According to r²SCAN+rVV10, the reaction AlHMe2 → C2H6Al* + H* (by C-H scission, on the surface's metal atoms; AlHMe2 = hydridodimethylaluminium) at a full inhibitor layer of aniline (bound by aniline → C6H6N* + ½ H2; 4.5 per nm²) on bare TiN(100) (1.78 nm² cell) (remark: not checked against measurements; other bonds change too) has a final-state energy with products adsorbed, relative to reactants at infinite separation of 0.63 eV.

At the HSE06-D3(BJ)//r²SCAN+rVV10 level, tetrakis(dimethylamido)hafnium adsorbed on a full inhibitor layer of (3-aminopropyl)triethoxysilane (bound by APTES + H* → SiC7H18NO2* + C2H6O; 1.7 per nm²) on OH-terminated amorphous HfO2 (6.7 OH nm⁻²) (surface cell area 1.19 nm²) (remark: not checked against measurements; one patch of a glass that a learned potential made) shows an E_ads of the molecule (negative = bound) of -0.96 eV.

At the transition-state theory on HSE06-D3(BJ)//r²SCAN+rVV10 level, the reaction Ru(dmpd)* + H2 → RuH(dmpd)* + H* (with that H on an atom that held the fragment) on methylated amorphous SiO2 (a model of SiOCH), with 2.8 Si-CH3 and 1.4 OH per nm², carrying the product of O-H* + Ru(dmpd)2 → O-Ru(dmpd)* + Hdmpd (supercell area 1.45 nm², p_gas = 10 Pa) (remark: not checked against measurements; one patch of a glass that a learned potential made; the precursor's own reaction is doubtful; the product can fall back, so it assumes a further step that takes 1 s; the slab may have a lower form) shows a base-10 logarithm of the per-site net rate in s⁻¹ at 150 °C, assuming no competing reactions of -15.6, a base-10 logarithm of the per-site net rate in s⁻¹ at 250 °C, assuming no competing reactions of -14.6, a base-10 logarithm of the per-site net rate in s⁻¹ at 350 °C, assuming no competing reactions of -13.9 and a base-10 logarithm of the per-site net rate in s⁻¹ at 450 °C, assuming no competing reactions of -13.5.

According to transition-state theory on optB88-vdW//r²SCAN+rVV10, bis(ethylcyclopentadienyl)ruthenium adsorbed on bare Ru(10-10) (0.92 nm² cell) (remark: not checked against measurements; crowded by its periodic images; its electronic state is in doubt; r2SCAN+rVV10's magnetism here may be an artefact; the adsorbed molecule has a nearly broken bond) has an E_a(molecular desorption, 250 °C) in the Arrhenius rate law of 3.57 eV, a log10 of the rate constant for non-dissociative desorption in s⁻¹ at 150 °C of -24.8, a log10 of the rate constant for non-dissociative desorption in s⁻¹ at 250 °C of -16.6, a log10 of the rate constant for non-dissociative desorption in s⁻¹ at 350 °C of -11.1 and a log10 of the rate constant for non-dissociative desorption in s⁻¹ at 450 °C of -7.2.